* monoclinic hafnium oxide, N substituting for O paired with N substituting for O, in its lowest form at each charge: DD-r2SCAN (remark: not checked against measurements) lowest principal elastic dipole moment at charge +4 and E_F = E_v (positive sign: defect expands the lattice) 1.8 eV, intermediate principal component of the defect elastic dipole in charge state +4, Fermi energy at the valence-band maximum, positive for a defect that expands the host 12.6 eV, largest principal value of the elastic dipole tensor in charge state +4 with the Fermi level at the VBM (positive for lattice expansion) 20.0 eV
* monoclinic ZrO2 (P21/c), interstitial Ag, in the lowest form on its migration path: DFT-HSE06 (remark: a rival form or path lies close; the supercell may bias an open shell's anisotropy; not checked against measurements) lowest principal elastic dipole moment at charge +2 and E_F = E_v (positive sign: defect expands the lattice) 6.6 eV, intermediate principal component of the defect elastic dipole in charge state +2, Fermi energy at the valence-band maximum, positive for a defect that expands the host 17.6 eV, largest principal value of the elastic dipole tensor in charge state +2 with the Fermi level at the VBM (positive for lattice expansion) 20.1 eV
* θ-alumina, La at an interstitial site, in the lowest form on its migration path: DFT-PBEsol (remark: a rival form or path lies close; not checked against measurements) lowest principal elastic dipole moment at charge +3 and E_F = E_v (positive sign: defect expands the lattice) 22.9 eV, intermediate principal component of the defect elastic dipole in charge state +3, Fermi energy at the valence-band maximum, positive for a defect that expands the host 27.4 eV, largest principal value of the elastic dipole tensor in charge state +3 with the Fermi level at the VBM (positive for lattice expansion) 44.0 eV
* diamond cubic Si (Fd-3m), S on Si's site next to interstitial H, in its lowest form at each charge: DFT-HSE06 lowest principal elastic dipole moment at charge +1 and E_F = E_v (positive sign: defect expands the lattice) 0.8 eV, intermediate principal component of the defect elastic dipole in charge state +1, Fermi energy at the valence-band maximum, positive for a defect that expands the host 0.8 eV, largest principal value of the elastic dipole tensor in charge state +1 with the Fermi level at the VBM (positive for lattice expansion) 7.7 eV
* zircon-type ZrSiO4, H at an interstitial site paired with P substituting for Si, in its lowest form at each charge: DFT-r2SCAN (remark: not checked against measurements) lowest eigenvalue of the elastic dipole tensor in charge state 0 (positive for lattice expansion) -3.3 eV, P_2 (q = 0), elastic dipole tensor eigenvalue with P_1 ≤ P_2 ≤ P_3 (positive for expansion) 0.8 eV, maximum eigenvalue of the elastic dipole tensor P_ij for q = 0 (positive = expansive) 4.1 eV
* rhombohedral perovskite lanthanum aluminate, Ca substituting for La, in its lowest form at each charge: DD-r2SCAN (remark: rough, as the host's stress is far from linear; not checked against measurements) lowest principal elastic dipole moment at charge -1 and E_F = E_v (positive sign: defect expands the lattice) -2.8 eV, intermediate principal component of the defect elastic dipole in charge state -1, Fermi energy at the valence-band maximum, positive for a defect that expands the host -2.8 eV, largest principal value of the elastic dipole tensor in charge state -1 with the Fermi level at the VBM (positive for lattice expansion) -2.3 eV
* hexagonal lanthanum oxide, N substituting for O paired with Al substituting for La, in its lowest form at each charge: DD-r2SCAN (remark: the supercell may bias an open shell's anisotropy; not checked against measurements) lowest principal elastic dipole moment at charge +2 and E_F = E_v (positive sign: defect expands the lattice) -10.9 eV, intermediate principal component of the defect elastic dipole in charge state +2, Fermi energy at the valence-band maximum, positive for a defect that expands the host -1.9 eV, largest principal value of the elastic dipole tensor in charge state +2 with the Fermi level at the VBM (positive for lattice expansion) 3.4 eV
* zinc-blende AlAs (F-43m), Be on Al's site next to Si on Al's site, in its lowest form at each charge: DFT-r2SCAN (remark: not checked against measurements) lowest eigenvalue of the elastic dipole tensor in charge state 0 (positive for lattice expansion) -7.3 eV, P_2 (q = 0), elastic dipole tensor eigenvalue with P_1 ≤ P_2 ≤ P_3 (positive for expansion) -7.3 eV, maximum eigenvalue of the elastic dipole tensor P_ij for q = 0 (positive = expansive) -7.2 eV
* zinc-blende gallium arsenide (F-43m, no. 216), Ga vacancy paired with N substituting for As, in its lowest form at each charge: DD-r2SCAN lowest principal elastic dipole moment at charge -2 and E_F = E_v (positive sign: defect expands the lattice) -20.7 eV, intermediate principal component of the defect elastic dipole in charge state -2, Fermi energy at the valence-band maximum, positive for a defect that expands the host -15.6 eV, largest principal value of the elastic dipole tensor in charge state -2 with the Fermi level at the VBM (positive for lattice expansion) -6.8 eV
* HfZrO4 (HZO) (Pc, no. 7), Y substituting for Hf paired with Mg substituting for Hf, an ordered alloy, in its lowest form at each charge: DFT-HSE06 (remark: not checked against measurements) lowest principal elastic dipole moment at charge -1 and E_F = E_v (positive sign: defect expands the lattice) -0.5 eV, intermediate principal component of the defect elastic dipole in charge state -1, Fermi energy at the valence-band maximum, positive for a defect that expands the host 14.5 eV, largest principal value of the elastic dipole tensor in charge state -1 with the Fermi level at the VBM (positive for lattice expansion) 17.4 eV
* wurtzite gallium nitride (P63mc, no. 186), Fe substituting for Ga paired with Be substituting for Ga, in its lowest form at each charge: DFT-HSE06 (remark: not checked against measurements) lowest principal elastic dipole moment at charge +1 and E_F = E_v (positive sign: defect expands the lattice) -10.0 eV, intermediate principal component of the defect elastic dipole in charge state +1, Fermi energy at the valence-band maximum, positive for a defect that expands the host -6.0 eV, largest principal value of the elastic dipole tensor in charge state +1 with the Fermi level at the VBM (positive for lattice expansion) -3.0 eV
* 4H-silicon carbide (P63mc, no. 186), N at an interstitial site paired with N substituting for C, in its lowest form at each charge: DD-r2SCAN (remark: not checked against measurements) lowest eigenvalue of the elastic dipole tensor in charge state 0 (positive for lattice expansion) 3.5 eV, P_2 (q = 0), elastic dipole tensor eigenvalue with P_1 ≤ P_2 ≤ P_3 (positive for expansion) 5.7 eV, maximum eigenvalue of the elastic dipole tensor P_ij for q = 0 (positive = expansive) 30.6 eV
* alpha-quartz GeO2 (P3121), interstitial Al, in the lowest form on its migration path: DFT-HSE06 (remark: a rival form or path lies close; not checked against measurements) lowest principal elastic dipole moment at charge +3 and E_F = E_v (positive sign: defect expands the lattice) -2.1 eV, intermediate principal component of the defect elastic dipole in charge state +3, Fermi energy at the valence-band maximum, positive for a defect that expands the host -0.5 eV, largest principal value of the elastic dipole tensor in charge state +3 with the Fermi level at the VBM (positive for lattice expansion) 1.4 eV
* diamond (carbon), substitutional Si paired with substitutional Mg, in its lowest form at each charge: DFT-r2SCAN lowest eigenvalue of the elastic dipole tensor in charge state 0 (positive for lattice expansion) 11.0 eV, P_2 (q = 0), elastic dipole tensor eigenvalue with P_1 ≤ P_2 ≤ P_3 (positive for expansion) 59.9 eV, maximum eigenvalue of the elastic dipole tensor P_ij for q = 0 (positive = expansive) 59.9 eV
* wurtzite ZnO (P63mc), Cu on Zn's site next to Sn on Zn's site, in its lowest form at each charge: HSEsol (remark: not checked against measurements) lowest principal elastic dipole moment at charge +2 and E_F = E_v (positive sign: defect expands the lattice) 8.9 eV, intermediate principal component of the defect elastic dipole in charge state +2, Fermi energy at the valence-band maximum, positive for a defect that expands the host 12.0 eV, largest principal value of the elastic dipole tensor in charge state +2 with the Fermi level at the VBM (positive for lattice expansion) 13.1 eV
* rutile tin dioxide (P42/mnm, no. 136), Ni substituting for Sn, in its lowest form at each charge: DD-r2SCAN (remark: the supercell may bias an open shell's anisotropy; not checked against measurements) lowest principal elastic dipole moment at charge -2 and E_F = E_v (positive sign: defect expands the lattice) -0.1 eV, intermediate principal component of the defect elastic dipole in charge state -2, Fermi energy at the valence-band maximum, positive for a defect that expands the host 0.2 eV, largest principal value of the elastic dipole tensor in charge state -2 with the Fermi level at the VBM (positive for lattice expansion) 4.0 eV